DFT results

With r2SCAN+rVV10, we obtain for C (carbon) (P6₃/mmc, hexagonal) (graphite-type structure, uniaxial tension along [10-10], all other stress components relaxed) (remark: this method missed its lab check) an ideal tensile strength (first maximum of the true stress) of 106.9 GPa and a normalised ideal strength σid/E of 0.099. With HSE06 on r2SCAN geometries, we obtain for GaAs (gallium arsenide) (F-43m, cubic) (tensile axis [100], superimposed isotropic tension held at 2 GPa, remaining stresses relaxed, with the hydrostatically expanded crystal as the stress and strain reference) (remark: not checked against measurements; a rough estimate, from a coarse k-mesh) an ideal tensile strength (ITS) estimate at the critical strain from r2SCAN of 20.5 GPa. Calculations on HfO2 (P21/c) (baddeleyite structure, axes a < b < c, β = 100°, in tension along [001], other stresses relaxed) with DFT (r2SCAN) (remark: this method missed its lab check) yield an ideal tensile strength (first maximum of the true stress) of 16.9 GPa and a normalised ideal strength σid/E of 0.084. Calculations on an ordered substitutional alloy with In occupying 1/2 of the Ga sites in GaN (gallium nitride) (P6₃mc, hexagonal) (wurtzite phase, neutral GaInN₂ cell with P3m1 symmetry, In ordered in complete (0001) layers, under uniaxial tensile stress along [0001]) with RPBE (remark: not checked against measurements; earlier instabilities weren't tested) yield an ideal tensile strength (first maximum of the true stress) of 22.5 GPa, an ε_eng at peak tensile stress of 13.8 % and a solute-induced relative change in the host's ideal strength in tension of -13.7 %. With DFT (PBEsol), we obtain for Al (aluminum) (Fm-3m, cubic) (stretched along [100] with all other stress components relaxed to a constant 4 GPa hydrostatic pressure, stress and strain in excess of their hydrostatic values) (remark: not checked against measurements; in r2SCAN an instability sets in before the peak) an ideal tensile strength (first maximum of the true stress) of 17.4 GPa and an ε_eng at peak tensile stress of 40 %. Calculations on GaP (F-43m) (in tension along [111], other stresses relaxed) with HSE06 on r2SCAN geometries (remark: the same calculation in r2SCAN missed its lab check) yield an ideal tensile strength (ITS) estimate at the critical strain from r2SCAN of 16.4 GPa. With RPBE, we obtain for Ir (Fm-3m) (under a constant hydrostatic tension of 2 GPa, in tension along [111], other stresses relaxed, stress and strain counted from the hydrostatic state) (remark: not checked against measurements; in r2SCAN an instability sets in before the peak) an ideal tensile strength (first maximum of the true stress) of 42.3 GPa and an ε_eng at peak tensile stress of 17.5 %. Calculations on the Σ3 (111)[1-10] symmetric tilt grain boundary in fcc Cu (0 K tensile test along the GB normal without lateral cell relaxation, 450 eV cutoff, 12-site bicrystal with a minimum width of 2.5 Å and a boundary every 12 Å) with DFT (PBEsol) (remark: not checked against measurements; usually a few % past an instability) yield a theoretical tensile strength from the maximum of the normal stress–strain curve of 26.0 GPa. With DFT (r2SCAN), we obtain for ZnO (zinc oxide) (P6₃mc, hexagonal) (wurtzite phase, under uniaxial tensile stress in the [10-10] direction) (remark: this method missed its lab check) an ideal tensile strength (first maximum of the true stress) of 17.9 GPa and a normalised ideal strength σid/E of 0.148. Calculations on Si (Fd-3m) (under a constant hydrostatic tension of 2 GPa, in tension along [100], other stresses relaxed, stress and strain counted from the hydrostatic state) with DFT (PBEsol) (remark: not checked against measurements) yield an ideal tensile strength (first maximum of the true stress) of 24.8 GPa and an ε_eng at peak tensile stress of 25 %. With DFT (r2SCAN), we obtain for Mo (Im-3m) (in tension along [211], other stresses relaxed) (remark: this method missed its lab check) an ideal tensile strength (first maximum of the true stress) of 28.2 GPa and a normalised ideal strength σid/E of 0.096. With HSE06 on r2SCAN+rVV10 geometries, we obtain for MoS₂ (molybdenum disulfide) (P6₃/mmc, hexagonal) (2H, tensile loading ∥ [2-1-10], uniaxial stress state) (remark: the same calculation in r2SCAN+rVV10 missed its lab check; the structure may change to another form before the highest stress) an ideal tensile strength (estimated at r2SCAN+rVV10's peak strain) of 19.3 GPa. Calculations on W (tungsten) (Im-3m, cubic) (under [210] uniaxial tensile stress) with DFT (PBEsol) (remark: the same calculation in r2SCAN missed its lab check) yield an ideal tensile strength (first maximum of the true stress) of 30.2 GPa. With DFT (r2SCAN), we obtain for RuSi (ruthenium monosilicide) (Pm-3m, cubic) (under [111] uniaxial tensile stress) (remark: this method missed its lab check; in r2SCAN an instability sets in before the peak) an ideal tensile strength (first maximum of the true stress) of 21.4 GPa and a normalised ideal strength σid/E of 0.103. Calculations on Rh (rhodium) (Fm-3m, cubic) (under [100] uniaxial tensile stress) with DFT (r2SCAN) (remark: this method missed its lab check; run without spin, though a magnetic state lies lower at the highest stress; in r2SCAN an instability sets in before the peak) yield an ideal tensile strength (first maximum of the true stress) of 36.5 GPa and a normalised ideal strength σid/E of 0.110. Calculations on WSi2 (I4/mmm) (C11b structure, under a constant hydrostatic tension of 2 GPa, in tension along [001], other stresses relaxed, stress and strain counted from the hydrostatic state) with RPBE (remark: not checked against measurements; in r2SCAN an instability sets in before the peak) yield an ideal tensile strength (first maximum of the true stress) of 32.3 GPa and an ε_eng at peak tensile stress of 17.5 %.